Crystal  Symmetry  Case  Functional  Remark  Result
Rb₃InH₆  Fm3̄m  -  PET-OMat-S (machine-learned potential)  -  Voigt–Reuss–Hill shear modulus 7.85 GPa; VRH Young's modulus 20.81 GPa; elastic constant C11 35.39 GPa; elastic constant C12 11.95 GPa; elastic constant C44 5.98 GPa; Hill-averaged Poisson ratio 0.325
Pb₆MgSe₇  I4/mmm  on the lattice of Pb6CdSe7  PBEsol  without LO-TO splitting  ω_max(Γ) 245 cm^-1
La₂Cu₂GeZn  P6̄m2  -  PBEsol  -  volume per atom 21.3 Å3/atom
ZnCd₅S₄Te₂  P1  -  r²SCAN  without LO-TO splitting  ω_max(Γ) 287 cm^-1
LaRu₂Si₂N  I4/mmm  -1.5% uniaxial strain along [110]  PET-OMat-S (machine-learned potential)  -  volume per atom 16.1 Å3/atom
Zr₂InAl  P4/mmm  -  PBEsol  without LO-TO splitting  ω_max(Γ) 308 cm^-1
Y₂Tl₂TeS₃  Cm  -  PBEsol  -  average distance from Te to its 6 nearest neighbors 3.148 Å; average distance from S to its 6 nearest neighbors 2.991 Å
Hf₂SnSb₃  P4̄m2  +2.25% biaxial strain in the (100) plane  r²SCAN  without LO-TO splitting  ω_max(Γ) 193 cm^-1
Ag2CdGeSe2Te2  C2  -  HSE06  -  E_f -0.33 eV per atom
wolframite-type scandium tantalate  P2/c  -  vdW-DF-cx  -  volume per atom 11.6 Å3/atom
Na₂SrPbI₆  R3  -  PBEsol+D3  without LO-TO splitting  ω_max(Γ) 166 cm^-1
Mg₂Zn₂STe₃  Pm  -  r²SCAN  -  CBM effective mass 0.17 mₑ
Li₂InBr₃  P4̄m2  at 4 GPa  LDA  -  minimum optical phonon frequency ω_min at the Γ point (imaginary modes negative) 25.41 cm^-1; relative permittivity εr (electronic contribution, averaged over directions) 4.668; zero-frequency electronic refractive index (directional average) 2.160; optical birefringence (extraordinary minus ordinary) -0.172
rhombohedral potassium niobate  R3m  +2% biaxial strain in the (0001) plane, other dimensions held  r²SCANh  -  computed E_gap 3.75 eV
PbGe₆Si  P3m1  -  r²SCAN  -  minimum optical phonon frequency ω_min at the Γ point (imaginary modes negative) 34.58 cm^-1
Lu₂InSn₃O₆  C2/m  -3% biaxial strain in the (010) plane, other dimensions held  r²SCAN  without LO-TO splitting  ω_max(Γ) 618 cm^-1
LaYO₂Te  I4mm  -  PBEsol  -  bulk modulus K 79 GPa
Sr₃Zn₂P₄  C2/m  -  PBEsol  -  bulk modulus K 59 GPa
Fe5Ir  C2/m  -  vdW-DF-C09  -  magnetization M 2.23 μ_B/atom
NbRhPb  F4̄3m  -  PBEsol  -  elastic constant C44 53.44 GPa; Hill-averaged Poisson ratio 0.346; isotropic aggregate VP 4.577 km/s; isotropic aggregate VS 2.218 km/s; Debye temperature derived from elastic moduli 273.3 K
wurtzite aluminum nitride  P6₃mc  +1.5% shear strain between [1-100] and [11-20]  PBEsol+D3  -  energy relative to the unstrained structure 0.880 meV per atom; σ_shear 1.820 GPa
MgZn₅S₂Se₄  Cm  -1% uniaxial strain along [001]  r²SCAN  -  longest Se–X distance (X = first-shell neighbor) 2.557 Å; mean ε_trans 0.256 %
RbNaTeCl6  P312  -  HSE06  doubtful  direction-averaged hole mass mh (harmonic mean) 4.849 mₑ
CaSnTe2  P4/mmm  -  WC  doubtful: the gap is so narrow that the bands may be inverted  direction-averaged hole mass mh (harmonic mean) 0.050 mₑ